Computed values

[PET-OMAD-S (machine-learned potential)] Ga3PNSb in P3m1: enthalpy of formation = 0.0 eV/atom
[PBE] RbNaTa2O6 in P4/mmm: enthalpy of formation = -2.6 eV/atom
[PET-OMat-S (machine-learned potential)] Zr4Se7S, sheet: enthalpy of formation = -1.2 eV/atom
[r2SCAN] CaSnCdO3 in P4mm (remark: doubtful: it includes the strain energy of another functional's geometry): enthalpy of formation = -1.7 eV/atom